DFT results

compound & system & theory & remark & Bader partial charge on the reacting W atom in the transition-state structure [e] & Bader partial charge on the reacting C atom in the transition-state structure [e] & Bader partial charge on the reacting H atom in the transition-state structure [e] \\
\hline
bare W(110) slab & reaction HfCp(NMe2)3 → C11H22HfN3* + H* (by C-H scission; HfCp(NMe2)3 = (cyclopentadienyl)tris(dimethylamido)hafnium) at a full inhibitor layer of 1-hexyne (bound by BuCCH → C6H9* + ½ H2; 5.4 per nm²), less one molecule per cell,, 1.48 nm² of surface per supercell & r²SCAN+rVV10 & an unconfirmed saddle & 0.57 & 0.55 & -0.26 \\